First-principles data

## CsCl-type cobalt monosilicide in Pm-3m, +0.8% uniaxial strain along [001]
rSCAN results
magnetic moment per atom: 0.46 Bohr magnetons per atom

## hexagonal iron monogermanide in P6/mmm, +0.8% uniaxial strain along [11-20]
rMS-RPBEl results
density of states within about 0.2 eV of the Fermi energy: 0.648 states/eV per atom
spin polarization P close to the Fermi level: -39.81 %
largest local magnetic moment (spin contribution): 1.546 Bohr magnetons
lab value: unstrained FeGe (hexagonal, P6/mmm): ordered moment 1.67 μB (for Fe, 4.2 K)

## RbLiMgSe2 (rubidium lithium magnesium selenide) in I-4m2
PBEsol results
B_0: 24 GPa

## Au2ZnIn3 intermetallic in Pn-3m
MACE-MPA-0 (machine-learned potential) results
Hill-averaged shear modulus G_H: 14.64 GPa
VRH Young's modulus: 40.41 GPa
single-crystal elastic constant C11: 71.59 GPa
single-crystal elastic constant C12: 48.26 GPa
single-crystal elastic constant C44: 17.05 GPa
VRH Poisson's ratio: 0.380

## Li3MgMo2Pd18 intermetallic in I4mm
SevenNet-0 (machine-learned potential) results
single-crystal elastic constant C44: 49.95 GPa
VRH Poisson's ratio: 0.376
aggregate compressional wave velocity V_P: 4.289 km/s
aggregate shear-wave velocity V_S: 1.914 km/s
Θ_D (elastic): 259.8 K

## Ta2Nb7 intermetallic in C2/m, at 6 GPa
PBEsol results
density of states within about 0.2 eV of the Fermi energy: 1.360 states/eV per atom

## Zn4Se3 in R-3m
r²SCAN+D3(BJ) results
average volume per atom: 18.9 Å³ per atom

## CsKBi3 in Fmmm
PET-MAD-S 1.6 (machine-learned potential) results
remark: doubtful: it relaxed to a cell whose proportions differ from the given one's by over 8%
Hill-averaged shear modulus G_H: 5.61 GPa
VRH Young's modulus: 14.23 GPa
VRH Poisson's ratio: 0.269
aggregate compressional wave velocity V_P: 1.794 km/s
aggregate shear-wave velocity V_S: 1.009 km/s
Θ_D (elastic): 91.87 K

## In2HfSiO7 in Cm, +1.6% uniaxial strain along [001]
HSE06 results
lattice constant a: 6.566 Å
length of lattice vector b: 8.777 Å
c: 5.302 Å
theoretical density: 6.078 g/cc
mean nearest-neighbour (NN) spacing: 1.829 Å
d_min(In–first shell): 2.042 Å

## C2N2O in Cmce
HSE06+D3 results
theoretical band-gap energy: 6.54 eV

## Al4Ni3Ag intermetallic in P-4m2, +1.6% uniaxial strain along [001], other dimensions held
EAM (force field) results
strain-induced change in total energy: 1.613 meV/atom
uniaxial stress σ (positive in tension): 2.175 GPa

## WRu4NiAl2 intermetallic in R-3m, +2.4% biaxial strain in the (10-10) plane
PET-OMAD-S (machine-learned potential) results
average volume per atom: 13.7 Å³ per atom

## CdAl7 intermetallic in Fm-3m
PBEsol results
remark: without LO-TO splitting
ω_max(Γ): 306 cm-1

## monoclinic sodium metathioantimonite, started as P-1
SevenNet-0 (machine-learned potential) results
ΔE_f: -0.68 eV per atom

## SrIrFe intermetallic in Imma
SevenNet-0 (machine-learned potential) results
average volume per atom: 18.8 Å³ per atom

## Al2Ga2NSb3 in C2
MACE-MPA-0 (machine-learned potential) results
ΔE_f: -0.21 eV per atom

## AgLi2InF6 (silver lithium indium fluoride) in R3
SevenNet-0 (machine-learned potential) results
ΔE_f: -2.35 eV per atom

## Ta2Nb2C5 (tantalum niobium carbide) in Cm
r2SCAN results
d_min(C–first shell): 2.143 Å
distance from C to its farthest first-shell neighbor: 2.327 Å

## S3SeWZr in Pm, +4.5% uniaxial strain along [001]
rev-vdW-DF2 results
density of states within about 0.2 eV of the Fermi energy: 0.618 states/eV per atom
strain-induced change in total energy: 16.41 meV/atom
uniaxial stress σ (positive in tension): 5.631 GPa

## VInO3 (vanadium indium oxide) in P6_3/mmc
r2SCAN results
largest local magnetic moment (spin contribution): 1.922 Bohr magnetons
median photon energy of the optical transitions: 6.047 eV

## Y3ZnN in P4/mmm
SevenNet-0 (machine-learned potential) results
B_0: 62 GPa

## Pt6CdAl intermetallic in P4/mmm, on the lattice of Pt6InAl
HSEsol results
theoretical band-gap energy: 0.00 eV

## Zn2Sn2BiAsSb2 in P1, +2.4% uniaxial strain along [001], other dimensions held
SevenNet-l3i5 (machine-learned potential) results
strain-induced change in total energy: 3.294 meV/atom
uniaxial stress σ (positive in tension): 1.371 GPa

## BaYbFe4O7 (barium ytterbium iron oxide) in I-4
PBEsol results
remark: 4f moments left out
largest local magnetic moment (spin contribution): 3.718 Bohr magnetons

## Ag2LiSbSe4 in I-42m
r2SCAN results
B_0: 36 GPa

## CdGa4SSb4 in R3m
WC results
theoretical band-gap energy: 0.00 eV

## Sr2NiTaO6 (strontium nickel tantalum oxide) in Fm-3m, spins ferromagnetic
r2SCAN results
lattice constant a: 7.842 Å
theoretical density: 7.037 g/cc
mean nearest-neighbour (NN) spacing: 2.116 Å

## V7Ir intermetallic in I4/mmm
PBEsol+DMFT results
max. long-lived d moment (PM state): 0.286 Bohr magnetons
largest instantaneous d-electron local moment: 1.899 Bohr magnetons
QP mass enhancement: 1.268

## KLiZnO2 (potassium lithium zinc oxide) in C2/m, +1.2% uniaxial strain along [001]
HSE06 results
theoretical E_g^dir: 3.940 eV

## Nb3VS10 (niobium vanadium sulfide) in Pm
PBEsol results
average volume per atom: 26.4 Å³ per atom

## ZrTi5Ga2O2 in Amm2
HSE06 results
ΔE_f: -1.38 eV per atom

## HfSn4Se10 (hafnium tin selenide) in P-3m1
rev-vdW-DF2 results
average volume per atom: 26.1 Å³ per atom